## Pca2_1 HfO2 (100) slab in vacuum (6 cation layers), polar axis c, with 1 × (3 O replaced by 2 N) on each face per 25 Å² cell
r²SCAN+rVV10 results
remark: not checked against measurements; the k-mesh can miss a band edge
ionisation energy (mean of both faces): 6.99 eV
electron affinity (mean of both faces): 3.48 eV